Simulation summary

crystal & theory & d_min(adatom–Cu) at the lowest-energy adsorption site [Å] & adatom height at the lowest-energy site, relative to the outermost atom of the clean surface [Å] & Bader charge at the preferred adsorption site [e] & adatom spin moment magnitude (Hirshfeld) at the preferred adsorption site [μB] & E_hcp − E_fcc [eV] \\
\hline
a single In adatom on Cu(111) & r2SCAN+rVV10 & 2.69 & 2.24 & 0.41 & 0.00 & 0.016 \\